DFT results

Within rev-vdW-DF2, monoclinic ZnC2S4 (P21/c) (-0.5% uniaxial strain along [001]) is found to have a mean atomic volume of 18.4 Å³ per atom.
orthorhombic Ca2ZrTiO6 (Pmm2) was studied in HSE06, where its computed direct band gap equals 4.835 eV.
Within PBE, orthorhombic Y2MnIr2Al9 (Cmcm) is found to have a mean atomic volume of 16.8 Å³ per atom.
trigonal PtTa4C4Sn (P3m1) (at 3 GPa) was studied in PBEsol, where its (V − V0)/V0 equals -1.625 %.